Computed values

We ran DFT (PBEsol) on AlSr (Cmcm, orthorhombic) and found that its transverse wave speed c_T in a polycrystalline solid is 2.256 km/s and its Debye characteristic temperature from elastic data is 234.5 K.